First-principles data

Janus PtSSe (P3m1, #156) by DFT (PBEsol) -> mean Fermi velocity 4.060 10⁵ m/s
Ag₄B₂Cr₃Ru (P4/mbm, #127) by DFT (PBE) -> volume 14.8 Å³ per atom
HfMoN₃Ti (Imm2, #44) by DFT (PBE) -> formation energy -1.22 eV per atom
ScN (P63/mmc) by optB88-vdW -> hole mass (harmonic mean over directions) 0.347 m_e
AgCl, two-dimensional crystal by PET-OMat-S (machine-learned potential) -> formation energy -0.53 eV per atom
Mg3CdS4 (P-43m) by DFT (PBEsol) -> lattice constant a 5.692 Å, density 2.823 g/cm³, mean distance to the nearest neighbour 2.455 Å, shortest distance from Mg to its first shell of neighbours 2.446 Å, longest distance from Mg to its first shell of neighbours 2.446 Å
ScInN2 (C2/m), -1.5% biaxial strain in the (001) plane by PET-MAD-S 1.6 (machine-learned potential) (remark: without LO-TO splitting) -> highest zone-center phonon 627 cm⁻¹
GeHfO₄ (Cmmm, #65) by hybrid DFT (HSE06) -> calculated band gap 3.19 eV
BiNiO3 (R3c) by vdW-DF-C09 -> density of states within about 0.2 eV of the Fermi level 0.486 states/eV per atom
MoS₄V (P6̄m2, #187), (0001) plane strained biaxially by -2.4% by DFT (LDA) -> density of states within about 0.2 eV of the Fermi level 0.487 states/eV per atom, largest spin moment on one atom 0.000 μB
Nb2S3Se (P3m1), -1% biaxial strain in the (0001) plane by PBE+D3(BJ) -> strain normal to the (0001) plane 0.467 %
Co₃Cu₂ (C2/m, #12) by DFT (PBE) -> calculated band gap 0.00 eV